According to DFT-PBE, a (010) thin film of Ta2O5 (about 13 Å thick) has an E_vac − E_CBM of 4.64 eV.
According to DFT-PBE, a (11-20)-oriented AlBAs2 surface (R3m, rhombohedral) (9.1 Å film) has an E_vac − E_VBM of 4.87 eV.
According to revTPSS, a (11-20)-oriented B2AsSb surface (R3m, rhombohedral) (7.2 Å film) has an E_vac − E_CBM of 4.61 eV.
According to SevenNet-l3i5 (machine-learned potential), SrCa5Nb2O8 (I4/mmm) has a V/N of 13.6 Å^3/atom.
At the DFT (LDA) level, a free-standing 2D crystal of NbSSe (P-3m1, trigonal) (1 layer) (remark: doubtful: it includes the strain energy of another functional's geometry) shows a formation enthalpy of -1.01 eV per atom.
According to DFT-PBE, a neutral Nb vacancy in HfZrNbN3 (Imm2) (30-atom cell) has a DOS within ~0.4 eV of E_F of 0.293 states/eV per atom.
According to PBE+D3(BJ), the point defect V_Al^0 in AlP (I-4m2, tetragonal) (under -2% of biaxial strain in the (001) plane, 32-atom cell) (remark: doubtful: the moment doesn't fit the electron count, so bands are partly filled on this k-mesh) has a total spin moment m_s of the cell of 0.698 μB and a largest single-site spin moment (m_max) of 0.127 μB.
At the DFT-PBEsol level, the point defect Bi_Si (site 4 of 5) in Si5C3 (Pm, monoclinic) (1 in 20) shows a DOS within ~0.4 eV of E_F of 0.189 states/eV per atom.
According to DFT-PBE, Li2InGaO4 (P-3m1, trigonal) has a maximum zone-centre vibrational frequency of the computational cell of 904.5 cm-1.
At the PET-OMAD-S (machine-learned potential) level, the (11-20) surface of Pb4SnSeTe4 (R3m) (9.1 Å film) shows a specific surface energy of 0.29 J/m^2.
According to DFT-PBEsol, a (11-20)-oriented α-LiGaO2 surface (7.3 Å film) has an average nearest-neighbour interatomic distance of 1.929 angstrom, an extent of the slab's atomic coordinates along the surface normal of 5.819 angstrom and a smallest interatomic separation of 1.832 angstrom.
At the DFT-PBE level, HgZn4Te5 (Cm, monoclinic) shows a calculated largest gap near E_F of 0.292 eV and a calculated energy of the lowest unoccupied state relative to the highest occupied state of 0.292 eV.